TiCpCl3 adsorbed on Si-terminated C54-TiSi2(111) precovered with 8.8 Si per nm², in-plane cell area 1.82 nm² by rev-vdW-DF2 (remark: the search may have missed a lower arrangement of the layer) => longest Ti-C bond length in the adsorbate 2.37 Å, C-C bond length of the adsorbed species 1.42 Å, longest Ti-Cl bond length in the adsorbate 2.25 Å